Formula, Space group, System, Method, Resistivity ρ at 300 K [micro-ohm cm]
orthorhombic IrRu3, Pmm2, -, PBEsol, 6.9
hexagonal CuZnV4C2, P-6m2, -, r2SCAN, 77.8
tetragonal AgPdHfSi2, I-4m2, on the lattice of HfPdCuSi2, PBEsol, 18.1
trigonal Pd2MgCaSi2, P-3m1, -, PBEsol, 17.7
HfSi, Cmcm, -, r2SCAN, 12.1
ZrNiZnAl, P-3m1, on the lattice of ZrNiAuAl, r2SCAN, 95.8
VW2N3, R32, -, PBEsol, 14.2
monoclinic Ti2ZrHfN2, Pm, -, PBEsol, 29.5
hexagonal SnZrYC, P-6m2, -, PBEsol, 21.1
tetragonal Ga3Ir4Ge, P4/mmm, -, PBEsol, 12.8
tetragonal RhV5Si2, P-4m2, -, PBEsol, 37.9
orthorhombic AlNiMo, Imma, -, PBEsol, 34.5
trigonal ZrHf3CN3, P3m1, -, r2SCAN, 25.0
cubic ZnPd7, Fm-3m, -, PBEsol, 9.2
rhombohedral Al3AgZr2, R-3m, -, r2SCAN, 41.3
tetragonal Al4CuNi2, I4/mmm, -, PBEsol, 7.6